Mn3Al3SiGe2 in Aem2; PBEsol+DMFT; maximum long-time d-shell magnetic moment in the paramagnetic phase 0.101 μB; max. d-shell μ_inst 1.809 μB